Calculated properties

CoF6Pt (#148) by GW (G0W0@r2SCAN) => distance between the two spins' conduction bottoms 0.07 eV
F6MnSr (#166) by GW (G0W0@r2SCAN) => distance between the two spins' conduction bottoms 0.17 eV